Relaxed structures from a DFT study of Si on C's site at the Si core of the 90° Shockley partial in SiC (F-43m)

They can include metastable forms and reference structures, such as a clean host or a free molecule. Learned potentials proposed many of the starting structures, and made any amorphous part.

The defect in the dipole's cell (C287Si289, charge -2), relaxed in r2SCAN:
576
Lattice="15.0888 -15.1411 0.0158 16.9147 15.1411 -0.0209 0 0 12.3218" pbc="T T T"
Si 17.447 -12.273 0.014
C 12.051 -10.417 0.01
C 17.388 -10.39 0.009
Si 13.831 -9.775 0.009
C 8.452 -7.906 0.029
C 13.821 -7.884 0.007
Si 10.245 -7.246 0.007
Si 15.605 -7.249 0.006
C 15.645 -5.364 0.006
C 20.923 -5.38 0.006
Si 22.694 -4.785 0.022
Si 6.601 -4.703 0.02
Si 12.104 -4.715 0.007
Si 17.43 -4.729 0.003
C 22.749 -2.901 0.024
C 27.837 -2.92 0.007
C 12.234 -2.827 0.016
C 17.543 -2.844 0.002
Si 2.824 -2.193 0.03
Si 14.059 -2.199 0.01
C 2.588 -0.302 0.04
C 14.315 -0.314 0.008
Si 0.791 0.327 0.009
Si 6.046 0.393 0.034
C 16.291 2.214 0
C 27.263 2.154 0.006
Si 18.088 2.842 -0.004
Si 29.036 2.83 -0.006
Si 12.835 2.894 0
C 18.16 4.736 0.001
C 23.552 4.678 0.031
C 12.87 4.762 0.006
Si 25.355 5.319 0.011
Si 14.635 5.373 0.003
Si 19.954 5.354 0.005
C 9.338 7.241 -0.003
C 14.635 7.253 0.006
C 19.968 7.255 0.002
Si 11.102 7.849 0.019
Si 16.399 7.884 0
Si 21.758 7.885 0.007
C 11.077 9.712 0.047
C 16.355 9.773 -0.004
C 21.728 9.791 -0.003
Si 12.821 10.352 0.006
Si 18.118 10.407 -0.006
C 17.995 12.297 -0.004
Si 14.459 12.906 -0.017
C 6.516 -2.806 0.071
Si 10.931 0.492 0.135
Si 23.54 2.754 0.066
Si 24.516 -2.325 0.17
C 25.053 -0.502 0.605
Si 8.823 0.499 1.158
C 26.586 -0.497 1.316
C 13.045 -12.936 1.547
C 14.734 -10.405 1.548
C 20.027 -10.36 1.532
Si 16.5 -9.764 1.548
C 11.133 -7.891 1.549
C 16.488 -7.882 1.545
C 21.773 -7.881 1.538
Si 12.931 -7.253 1.55
Si 18.257 -7.244 1.543
C 18.29 -5.367 1.543
Si 9.374 -4.664 1.511
Si 14.777 -4.727 1.547
Si 20.062 -4.749 1.545
C 20.15 -2.868 1.539
C 9.415 -2.736 1.45
Si 11.354 -2.153 1.527
Si 16.706 -2.202 1.543
C 22.174 -0.381 1.491
C 16.951 -0.316 1.528
Si 18.768 0.313 1.498
Si 30.16 0.313 1.512
C 3.257 2.236 1.532
C 13.657 2.221 1.541
C 18.969 2.203 1.529
C 8.454 2.316 1.463
Si 15.437 2.848 1.541
Si 20.797 2.806 1.534
Si 4.98 2.915 1.519
Si 10.208 2.943 1.524
C 15.501 4.738 1.543
C 20.851 4.712 1.543
C 26.246 4.656 1.542
C 10.222 4.793 1.538
Si 6.696 5.404 1.507
Si 11.993 5.377 1.545
Si 17.281 5.367 1.541
C 17.292 7.261 1.541
C 22.669 7.253 1.55
Si 13.747 7.869 1.548
Si 19.072 7.891 1.54
C 13.708 9.746 1.549
C 19.037 9.79 1.536
Si 15.455 10.392 1.537
Si 20.818 10.434 1.536
C 15.353 12.279 1.527
Si 17.085 12.931 1.529
C 16.87 14.823 1.521
Si 14.806 -12.291 1.551
Si 11.129 -9.805 1.552
Si 23.543 -7.293 1.55
Si 7.549 -7.238 1.561
C 12.972 -5.357 1.55
C 23.537 -5.446 1.559
C 7.555 -5.303 1.551
Si 25.285 -4.84 1.625
C 3.812 -2.806 1.559
C 14.896 -2.839 1.552
Si 21.92 -2.27 1.553
Si 26.956 -2.333 1.554
Si 5.611 -2.144 1.598
C 5.331 -0.251 1.62
C 11.769 -0.297 1.591
Si 3.471 0.349 1.565
Si 13.518 0.327 1.561
Si 26.264 2.724 1.554
Si 22.656 5.329 1.568
C 11.988 7.241 1.557
C 25.257 -2.998 1.714
C 24.383 2.105 1.657
Si 23.917 0.232 1.868
C 9.098 -0.276 2.894
Si 8.609 -2.107 3.022
C 29.266 -0.338 3.01
Si 21.34 0.271 3.019
Si 27.393 0.261 2.963
Si 7.583 2.947 3.013
C 7.58 4.802 3.041
C 15.709 -12.923 3.088
Si 17.459 -12.28 3.092
C 12.048 -10.425 3.088
C 17.391 -10.398 3.086
Si 13.83 -9.779 3.087
Si 19.144 -9.752 3.081
C 8.446 -7.89 3.096
C 13.823 -7.89 3.086
C 19.127 -7.883 3.082
Si 15.605 -7.252 3.085
Si 20.89 -7.27 3.08
Si 10.24 -7.231 3.084
C 15.648 -5.367 3.084
C 20.9 -5.415 3.085
C 10.263 -5.306 3.072
Si 22.663 -4.844 3.092
Si 12.087 -4.706 3.086
Si 17.431 -4.73 3.083
Si 6.658 -4.639 3.094
C 22.673 -3.019 3.089
C 27.836 -2.907 3.102
C 12.176 -2.808 3.095
C 17.545 -2.848 3.08
C 6.646 -2.668 3.093
Si 2.853 -2.194 3.088
Si 14.04 -2.191 3.09
Si 19.327 -2.22 3.077
C 2.611 -0.302 3.087
C 14.313 -0.311 3.111
C 19.554 -0.333 3.056
Si 0.81 0.326 3.07
Si 10.879 0.347 3.09
Si 16.117 0.321 3.085
C 11.022 2.239 3.06
C 16.296 2.213 3.078
C 21.663 2.159 3.096
C 27.239 2.157 3.065
C 5.823 2.358 3.068
Si 18.094 2.841 3.073
Si 29.025 2.819 3.06
Si 12.801 2.851 3.076
C 12.851 4.735 3.084
C 18.166 4.738 3.078
C 23.549 4.681 3.128
Si 25.353 5.324 3.086
Si 9.344 5.397 3.073
Si 14.625 5.36 3.082
Si 19.961 5.359 3.082
C 14.63 7.244 3.085
C 9.336 7.251 3.082
C 19.979 7.268 3.08
Si 11.105 7.844 3.102
Si 16.397 7.88 3.08
Si 21.773 7.905 3.085
C 11.085 9.696 3.129
C 16.355 9.77 3.076
C 21.762 9.833 3.075
Si 12.82 10.354 3.094
Si 18.118 10.407 3.073
C 18.011 12.298 3.064
Si 14.448 12.914 3.055
Si 6.013 0.508 3.218
Si 23.53 2.758 3.185
Si 24.351 -2.349 3.267
C 23.847 -0.517 3.729
Si 8.11 0.509 4.255
C 22.308 -0.502 4.404
C 26.729 -0.385 4.548
C 8.443 2.321 4.549
C 13.031 -12.939 4.621
Si 14.8 -12.296 4.626
C 14.73 -10.409 4.628
C 20.026 -10.356 4.629
Si 11.147 -9.783 4.628
Si 16.498 -9.767 4.626
C 11.142 -7.878 4.621
C 16.485 -7.885 4.625
C 21.775 -7.879 4.621
Si 23.544 -7.283 4.637
Si 7.549 -7.238 4.635
Si 12.936 -7.248 4.623
Si 18.254 -7.248 4.624
C 12.977 -5.357 4.619
C 18.285 -5.374 4.625
C 23.54 -5.429 4.645
C 7.555 -5.307 4.63
Si 20.056 -4.762 4.623
Si 9.371 -4.666 4.622
Si 14.78 -4.727 4.623
C 20.136 -2.891 4.621
C 3.794 -2.825 4.618
C 14.903 -2.844 4.619
C 9.409 -2.735 4.619
Si 21.902 -2.326 4.612
Si 26.95 -2.275 4.632
Si 16.708 -2.202 4.617
Si 5.575 -2.146 4.597
C 16.953 -0.317 4.62
Si 3.409 0.34 4.644
Si 13.456 0.338 4.644
Si 18.749 0.317 4.603
Si 30.14 0.31 4.568
C 3.25 2.235 4.622
C 13.648 2.223 4.62
C 18.958 2.208 4.616
Si 15.435 2.845 4.617
Si 20.778 2.821 4.621
Si 26.334 2.802 4.635
Si 4.977 2.92 4.617
Si 10.203 2.899 4.598
C 15.5 4.736 4.621
C 20.845 4.723 4.627
C 26.281 4.701 4.618
C 10.218 4.767 4.609
Si 22.649 5.34 4.648
Si 6.697 5.403 4.593
Si 11.988 5.367 4.626
Si 17.281 5.364 4.619
C 11.986 7.234 4.638
C 17.291 7.258 4.62
C 22.667 7.259 4.63
Si 13.747 7.863 4.627
Si 19.071 7.886 4.62
C 13.71 9.739 4.627
C 19.033 9.783 4.613
Si 15.454 10.394 4.614
Si 20.812 10.425 4.613
C 15.351 12.284 4.598
Si 17.086 12.932 4.596
C 16.872 14.825 4.58
Si 25.294 -4.829 4.684
C 25.271 -2.978 4.74
Si 11.313 -2.155 4.65
C 5.156 -0.278 4.677
C 11.591 -0.269 4.69
C 24.554 2.138 4.741
Si 24.983 0.257 4.953
C 7.819 -0.275 5.979
Si 21.512 0.26 6.049
C 10.281 -5.333 6.147
C 6.516 -2.807 6.101
C 12.235 -2.827 6.144
Si 8.328 -2.129 6.093
C 19.642 -0.337 6.102
C 29.353 -0.341 6.125
Si 16.11 0.325 6.15
Si 27.559 0.262 6.081
C 21.693 2.158 6.137
C 5.876 2.276 6.139
Si 7.595 2.94 6.101
C 7.58 4.794 6.127
Si 9.347 5.388 6.148
C 17.995 12.297 6.134
Si 14.459 12.906 6.142
C 15.699 -12.923 6.168
Si 17.448 -12.274 6.169
C 12.051 -10.417 6.17
C 17.388 -10.39 6.166
Si 13.831 -9.775 6.169
Si 19.143 -9.738 6.163
C 8.452 -7.905 6.166
C 13.821 -7.884 6.167
C 19.133 -7.867 6.164
Si 20.901 -7.251 6.162
Si 10.244 -7.246 6.161
Si 15.605 -7.249 6.166
C 15.646 -5.364 6.165
C 20.923 -5.38 6.167
Si 22.694 -4.785 6.183
Si 6.601 -4.703 6.164
Si 12.104 -4.715 6.158
Si 17.43 -4.729 6.164
C 22.749 -2.901 6.185
C 27.837 -2.92 6.168
C 17.543 -2.843 6.161
Si 2.824 -2.194 6.152
Si 14.06 -2.198 6.155
Si 19.336 -2.217 6.152
C 2.588 -0.303 6.183
C 14.316 -0.313 6.159
Si 0.791 0.326 6.159
Si 6.04 0.388 6.165
C 16.291 2.214 6.158
C 27.263 2.154 6.165
C 11.083 2.347 6.152
Si 18.089 2.843 6.155
Si 23.54 2.754 6.225
Si 29.036 2.83 6.154
Si 12.838 2.897 6.16
C 18.16 4.736 6.161
C 23.551 4.678 6.188
C 12.872 4.765 6.166
Si 25.354 5.319 6.16
Si 14.636 5.374 6.163
Si 19.954 5.354 6.165
C 9.338 7.242 6.158
C 14.635 7.254 6.166
C 19.968 7.255 6.163
Si 11.103 7.85 6.18
Si 16.399 7.885 6.16
Si 21.758 7.885 6.168
C 11.077 9.712 6.208
C 16.355 9.773 6.156
C 21.728 9.79 6.156
Si 12.822 10.352 6.166
Si 18.117 10.407 6.151
Si 24.516 -2.325 6.332
Si 10.936 0.496 6.294
C 25.053 -0.502 6.766
Si 8.844 0.514 7.323
Si 5.47 -2.082 7.544
C 26.586 -0.497 7.477
C 9.503 -2.728 7.576
C 8.459 2.323 7.624
C 13.045 -12.936 7.707
Si 14.805 -12.291 7.71
C 14.733 -10.404 7.709
C 20.027 -10.366 7.692
Si 11.128 -9.804 7.711
Si 16.499 -9.763 7.707
C 11.13 -7.89 7.707
C 16.487 -7.881 7.706
C 21.773 -7.882 7.699
Si 7.558 -7.266 7.701
Si 12.929 -7.251 7.709
Si 23.543 -7.294 7.711
Si 18.256 -7.244 7.704
C 7.571 -5.355 7.677
C 12.971 -5.354 7.707
C 18.289 -5.367 7.704
C 23.538 -5.447 7.72
Si 9.388 -4.666 7.669
Si 14.776 -4.725 7.705
Si 20.061 -4.749 7.707
C 20.149 -2.868 7.7
C 3.747 -2.817 7.683
C 14.893 -2.837 7.706
Si 21.919 -2.27 7.715
Si 26.957 -2.332 7.715
Si 11.401 -2.151 7.662
Si 16.704 -2.201 7.7
C 22.173 -0.382 7.651
C 11.792 -0.29 7.744
C 16.95 -0.316 7.686
C 5.265 -0.203 7.732
Si 13.533 0.332 7.716
Si 18.767 0.313 7.658
Si 30.163 0.313 7.671
Si 3.443 0.37 7.711
C 3.244 2.248 7.692
C 13.665 2.225 7.701
C 18.968 2.201 7.689
Si 26.263 2.725 7.713
Si 15.441 2.85 7.7
Si 20.796 2.803 7.693
Si 4.978 2.904 7.678
Si 10.215 2.95 7.685
C 15.503 4.739 7.703
C 20.849 4.707 7.703
C 26.244 4.659 7.698
C 10.224 4.798 7.699
Si 22.655 5.321 7.727
Si 6.695 5.403 7.668
Si 11.996 5.38 7.706
Si 17.281 5.366 7.702
C 11.989 7.244 7.717
C 22.668 7.242 7.708
C 17.289 7.259 7.701
Si 13.748 7.871 7.708
Si 19.068 7.886 7.701
C 13.709 9.748 7.709
C 19.031 9.785 7.696
Si 15.456 10.393 7.697
Si 20.811 10.423 7.692
C 15.358 12.28 7.684
Si 17.092 12.932 7.682
C 16.875 14.824 7.678
Si 25.286 -4.84 7.786
C 24.383 2.105 7.817
C 25.258 -2.997 7.876
Si 23.916 0.232 8.029
C 9.192 -0.203 9.062
Si 27.394 0.263 9.124
C 15.704 -12.922 9.249
C 12.047 -10.424 9.249
C 17.388 -10.392 9.247
Si 13.829 -9.778 9.248
Si 19.145 -9.755 9.242
C 13.821 -7.887 9.247
C 19.127 -7.885 9.243
Si 15.603 -7.25 9.246
Si 20.89 -7.27 9.241
Si 10.239 -7.235 9.245
C 15.645 -5.365 9.245
C 20.9 -5.415 9.246
C 10.267 -5.307 9.232
Si 12.092 -4.703 9.247
Si 17.429 -4.729 9.244
C 17.54 -2.846 9.241
Si 2.844 -2.184 9.249
Si 19.324 -2.22 9.238
Si 8.892 -2.02 9.178
C 2.609 -0.292 9.25
C 19.552 -0.333 9.217
C 29.27 -0.338 9.171
Si 0.808 0.328 9.232
Si 16.121 0.322 9.247
Si 21.339 0.27 9.18
C 16.297 2.212 9.239
C 27.239 2.159 9.225
C 5.821 2.336 9.228
C 11.045 2.263 9.222
Si 18.093 2.838 9.234
Si 29.025 2.82 9.221
Si 7.579 2.941 9.173
Si 12.815 2.865 9.238
C 12.858 4.744 9.245
C 18.161 4.732 9.239
C 7.578 4.797 9.202
Si 19.955 5.347 9.244
Si 25.353 5.319 9.247
Si 9.343 5.396 9.234
Si 14.629 5.365 9.243
C 14.631 7.247 9.246
C 19.966 7.248 9.241
C 9.336 7.25 9.243
Si 16.397 7.881 9.242
Si 21.754 7.872 9.246
C 16.355 9.771 9.237
C 21.732 9.781 9.237
Si 18.118 10.407 9.234
C 18.008 12.299 9.225
Si 14.454 12.915 9.216
Si 17.451 -12.27 9.252
C 8.446 -7.898 9.257
Si 6.662 -4.84 9.258
Si 22.663 -4.844 9.253
C 22.673 -3.019 9.25
C 27.84 -2.906 9.263
C 12.191 -2.804 9.256
Si 6.725 -2.595 9.263
Si 14.048 -2.189 9.251
C 14.321 -0.308 9.272
Si 10.939 0.386 9.254
C 21.662 2.157 9.257
Si 23.529 2.755 9.346
C 23.548 4.677 9.289
Si 11.105 7.844 9.263
C 11.086 9.697 9.29
Si 12.821 10.355 9.255
Si 24.351 -2.349 9.428
Si 5.992 0.468 9.37
C 23.846 -0.517 9.89
Si 8.114 0.493 10.398
C 22.307 -0.502 10.565
C 26.73 -0.384 10.709
Si 30.142 0.31 10.731
C 8.437 2.312 10.707
C 16.876 14.827 10.746
C 13.031 -12.939 10.783
Si 14.799 -12.296 10.789
C 14.729 -10.408 10.789
C 20.026 -10.363 10.79
Si 11.146 -9.782 10.791
Si 16.497 -9.766 10.788
C 11.14 -7.877 10.785
C 16.484 -7.884 10.787
C 21.774 -7.88 10.781
Si 7.558 -7.268 10.818
Si 23.543 -7.284 10.798
Si 12.934 -7.247 10.786
Si 18.253 -7.248 10.784
C 7.573 -5.361 10.828
C 12.975 -5.354 10.784
C 18.284 -5.373 10.785
C 23.54 -5.43 10.806
Si 20.055 -4.762 10.784
Si 25.295 -4.829 10.845
Si 9.386 -4.67 10.787
Si 14.779 -4.726 10.787
C 20.135 -2.89 10.782
C 3.735 -2.83 10.816
C 14.899 -2.842 10.787
C 9.493 -2.729 10.814
Si 21.901 -2.326 10.773
Si 26.952 -2.275 10.793
Si 11.359 -2.153 10.836
Si 16.706 -2.201 10.782
C 16.952 -0.317 10.784
Si 13.469 0.341 10.811
Si 18.748 0.316 10.766
Si 3.381 0.368 10.82
C 13.654 2.226 10.783
C 18.957 2.206 10.779
C 3.237 2.251 10.784
Si 15.438 2.846 10.78
Si 20.777 2.818 10.783
Si 26.334 2.803 10.798
Si 4.976 2.91 10.779
Si 10.201 2.898 10.758
C 15.501 4.737 10.783
C 20.843 4.718 10.789
C 26.279 4.704 10.784
C 10.216 4.765 10.77
Si 22.648 5.332 10.811
Si 6.697 5.401 10.754
Si 11.988 5.367 10.787
Si 17.28 5.362 10.78
C 11.986 7.234 10.799
C 22.665 7.248 10.793
C 17.288 7.256 10.781
Si 13.747 7.864 10.788
Si 19.067 7.882 10.781
C 13.711 9.739 10.789
C 19.029 9.779 10.775
Si 15.456 10.394 10.776
Si 20.808 10.417 10.779
C 15.356 12.285 10.763
Si 17.093 12.933 10.764
C 25.272 -2.978 10.901
C 11.618 -0.263 10.858
C 5.115 -0.216 10.888
C 24.554 2.138 10.903
Si 5.437 -2.07 10.976
Si 24.983 0.258 11.114
C 7.816 -0.281 12.117
Si 21.512 0.26 12.211
Si 27.559 0.262 12.242
C 15.699 -12.923 12.333
Si 19.143 -9.738 12.323
C 19.133 -7.867 12.324
Si 20.901 -7.251 12.322
C 10.281 -5.334 12.318
Si 19.336 -2.217 12.314
Si 8.328 -2.133 12.257
C 19.642 -0.337 12.264
C 29.352 -0.341 12.287
Si 16.11 0.324 12.316
C 21.693 2.158 12.3
C 5.876 2.278 12.313
C 11.078 2.342 12.314
Si 7.594 2.938 12.261
C 7.58 4.793 12.288
Si 9.347 5.387 12.309
